Calculated properties

Q: What does r²SCAN+rVV10 give for AuKTe (P6$_3$/mmc)?
A: The zz component of the K electric-field-gradient tensor in its principal axis system is -0.27 ×10²¹ V/m², the asymmetry parameter η of the K EFG tensor is 0.00, the absolute value of the nuclear quadrupole coupling constant of potassium is 0.393 MHz, the highest K NQR frequency is 0.196 MHz, the zz component of the Te electric-field-gradient tensor in its principal axis system is -40.6 ×10²¹ V/m² and the asymmetry parameter η of the Te EFG tensor is 0.00.

Q: What does r²SCAN+rVV10 give for KPb2Br5 (P21/c)?
A: The zz component of the K electric-field-gradient tensor in its principal axis system is 0.80 ×10²¹ V/m², the asymmetry parameter η of the K EFG tensor is 0.41, the absolute value of the nuclear quadrupole coupling constant of potassium is 1.16 MHz and the highest K NQR frequency is 0.598 MHz.

Task: estimate the r²SCAN+U result for MnLiKO$_2$ (C2/m).
Answer: zz component of the K electric-field-gradient tensor in its principal axis system -1.52 ×10²¹ V/m², asymmetry parameter η of the K EFG tensor 0.63, absolute value of the nuclear quadrupole coupling constant of potassium 2.22 MHz, highest K NQR frequency 1.18 MHz, zz component of the Li electric-field-gradient tensor in its principal axis system 0.095 ×10²¹ V/m² and asymmetry parameter η of the Li EFG tensor 0.82

Task: estimate the r²SCAN result for Rb2TlBiF6 (P21/c).
Answer: zz component of the Bi electric-field-gradient tensor in its principal axis system 3.67 ×10²¹ V/m², asymmetry parameter η of the Bi EFG tensor 0.32, absolute value of the nuclear quadrupole coupling constant of bismuth 37.4 MHz and highest Bi NQR frequency 6.18 MHz

Q: What does r²SCAN give for Zn4FeSe5 (R3m)?
A: The zz component of the Fe electric-field-gradient tensor in its principal axis system is 15.9 ×10²¹ V/m² and the asymmetry parameter η of the Fe EFG tensor is 0.03.

Q: What does r²SCAN give for PtAg2Au5 (Pbam)?
A: The zz component of the Ag electric-field-gradient tensor in its principal axis system is 1.36 ×10²¹ V/m² and the asymmetry parameter η of the Ag EFG tensor is 0.35.

Q: What does r²SCAN give for Rh$_5$CoMg$_2$B$_2$ (P4/mbm)?
A: The zz component of the Mg electric-field-gradient tensor in its principal axis system is -0.42 ×10²¹ V/m², the asymmetry parameter η of the Mg EFG tensor is 0.05, the absolute value of the nuclear quadrupole coupling constant of magnesium is 2.01 MHz, the highest Mg NQR frequency is 0.604 MHz, the zz component of the Co electric-field-gradient tensor in its principal axis system is 2.29 ×10²¹ V/m² and the asymmetry parameter η of the Co EFG tensor is 0.00.

Q: What does r²SCAN+U give for NiTe2O5 (Pnma)?
A: The zz component of the Ni electric-field-gradient tensor in its principal axis system is 3.15 ×10²¹ V/m², the asymmetry parameter η of the Ni EFG tensor is 0.78, the absolute value of the nuclear quadrupole coupling constant of nickel is 12.3 MHz and the highest Ni NQR frequency is 6.75 MHz.